{"formula": "Co growth on Co(0001) by thermal ALD with Co(tmeda)Cl2 and CH3CH2OH pulses, in that order", "case": "doses: 10 Pa for 2 s then 100 Pa for 10 s, with 5 s purges, tmeda: tetramethylethylenediamine", "xc": "a mean-field microkinetic model on rev-vdW-DF2 (worse than guessing on published processes)", "remark": "this model missed its lab check; may miss an oxide, with no Hubbard U; the model has no sink for the precursor's carbon, so any that stays limits growth; no growth of Co, with solid C favoured; that may be false, as this functional puts deposition too far uphill", "net Co growth per cycle at 100 °C [atoms/nm²]": 0.00, "net Co growth per cycle at 200 °C [atoms/nm²]": 0.00}
{"formula": "thermal ALD of CoSi2 on Co/Si-terminated CoSi2(110) from Co(iPr-amd)2, then SiCl4, then H2", "case": "doses: 10 Pa for 2 s then 100 Pa for 10 s then 100 Pa for 10 s, with 5 s purges, iPr-amd: N,N'-diisopropylacetamidinate", "xc": "a mean-field microkinetic model on rev-vdW-DF2 (worse than guessing on published processes)", "remark": "this model missed its lab check; the precursor already loosens a ligand as it lands; the model has no sink for the precursor's carbon, so any that stays limits growth; some by-products' volatility is assumed; no growth of CoSi2, with solid Si3N4 favoured; that may be false, as this functional puts deposition too far uphill", "net Co growth per cycle at 100 °C [atoms/nm²]": 0.00, "net Si growth per cycle at 100 °C [atoms/nm²]": 0.00, "net Co growth per cycle at 200 °C [atoms/nm²]": 0.00, "net Si growth per cycle at 200 °C [atoms/nm²]": 0.00}